Simulation summary

At the r²SCAN+SOC level, the neutral point defect Vac_Ta in cubic Ta2Zr (Fd-3m) (24-atom supercell) shows a density of states within about 0.4 eV of the Fermi level of 1.327 states/eV per atom.
According to r2SCAN meta-GGA, the neutral point defect Vac_F (2-fold site) in monoclinic Ag2BaF8Ir (P2/m) (36-atom supercell) (remark: doubtful: the average over energy may be far from the value at the Fermi level itself, and can even change the other way) has a density of states within about 0.4 eV of the Fermi level of 0.265 states/eV per atom.
According to optPBE-vdW, trigonal Ga5IrZr3 (P31m) has a density of states within about 0.4 eV of the Fermi level of 0.443 states/eV per atom.
According to DFT (PBEsol), the neutral point defect Sc_i in orthorhombic AsPd2Sc5 (Fmmm) (32-atom supercell) has a density of states within about 0.4 eV of the Fermi level of 0.992 states/eV per atom.
At the HSE06+D3(BJ) level, the neutral point defect Rb_i in tetragonal O8Rb (P4/mmm) (36-atom supercell) shows a density of states within about 0.4 eV of the Fermi level of 0.312 states/eV per atom.
At the DFT (PBEsol) level, V2CrMn (P4/mmm) shows a density of states within about 0.4 eV of the Fermi level of 0.637 states/eV per atom.
According to HSE06 hybrid DFT, the point defect Zn_Cd in tetragonal BaCd4Pt2 (P42/mnm) (1 in every 16 substituted) has a density of states within about 0.4 eV of the Fermi level of 0.313 states/eV per atom.
At the HSE06 hybrid DFT level, the neutral point defect O_i in orthorhombic AgAu5 (Amm2) (36-atom supercell) shows a density of states within about 0.4 eV of the Fermi level of 0.250 states/eV per atom.
According to DFT-LDA, Heusler FeCo2Ge (Fm-3m) has a density of states within about 0.4 eV of the Fermi level of 1.263 states/eV per atom and a largest spin moment on one atom of 2.595 μB.
At the HSE06 hybrid DFT level, tetragonal Mg3Si2 (P43212) shows a density of states within about 0.4 eV of the Fermi level of 0.232 states/eV per atom.
At the HISS level, orthorhombic PtSr2Zn7 (C222) (remark: doubtful) shows a density of states within about 0.4 eV of the Fermi level of 0.352 states/eV per atom.
According to DFT-LDA, a neutral Au-on-Pt antisite in PtAu4 (I4/m) (30-atom cell) has a density of states within about 0.4 eV of the Fermi level of 0.337 states/eV per atom.
At the r2SCAN meta-GGA level, the point defect Ge_As (4-fold site) in tetragonal As2Mg4P2Pb (P4/mmm) (1 in every 8 substituted) shows a density of states within about 0.4 eV of the Fermi level of 0.422 states/eV per atom.
At the optB86b-vdW level, the point defect Ba_Cs in tetragonal Br2Cl4Cs2V (I4/mmm) (1 in every 8 substituted) shows a density of states within about 0.4 eV of the Fermi level of 0.449 states/eV per atom, a spin polarisation near the Fermi level of 99.75 %, a net spin moment of the cell of 5 μB and a largest spin moment on one atom of 1.248 μB.
According to HSE06 hybrid DFT, triclinic C6Ta2WZr3 (P1) has a density of states within about 0.4 eV of the Fermi level of 0.252 states/eV per atom.
At the DFT-LDA level, Pt4AuSn (P21/m) shows a density of states within about 0.4 eV of the Fermi level of 0.566 states/eV per atom.
According to r2SCAN meta-GGA, triclinic Au3Cu2Pd22Y9 (P1) (short dopant–dopant distance) has a density of states within about 0.4 eV of the Fermi level of 0.379 states/eV per atom and an interaction energy of the pair (negative for attraction) of 0.116 eV.
At the r2SCAN meta-GGA level, Sr substituting for Ti in alpha-Ti (P63/mmc) (2.08% Sr) shows a density of states within about 0.4 eV of the Fermi level of 1.146 states/eV per atom.
At the DFT-LDA level, hexagonal AlC2Nb4P (P-6m2) shows a density of states within about 0.4 eV of the Fermi level of 0.388 states/eV per atom.
According to HSE06 hybrid DFT, cubic Cu7LaO12 (Im-3) (remark: doubtful: the cells may be in different spin or electronic states, so their differences needn't come from the stated change) has a density of states within about 0.4 eV of the Fermi level of 0.246 states/eV per atom.
According to AM05, orthorhombic Ag5Al (Pmmn) (remark: doubtful) has a density of states within about 0.4 eV of the Fermi level of 0.312 states/eV per atom.
According to HSE12s, the neutral point defect Ni_Pt (next to 2 Fe, 6 Ni and 4 Pt) in orthorhombic FeNi2Pt3 (Cmmm) (36-atom supercell) (remark: doubtful: the cells may be in different spin or electronic states, so their differences needn't come from the stated change) has a density of states within about 0.4 eV of the Fermi level of 0.261 states/eV per atom, a spin polarisation near the Fermi level of -26.25 %, a net spin moment of the cell of 43.85 μB and a largest spin moment on one atom of 3.822 μB.
According to HSEsol, the point defect Te_Se (site 2 of 2) in monoclinic IrLa4SSe2 (P2/m) (1 in every 8 substituted) has a density of states within about 0.4 eV of the Fermi level of 0.497 states/eV per atom.
According to HSE12, the neutral point defect N_i in cubic NiTa3 (Pm-3n) (32-atom supercell) has a density of states within about 0.4 eV of the Fermi level of 0.586 states/eV per atom.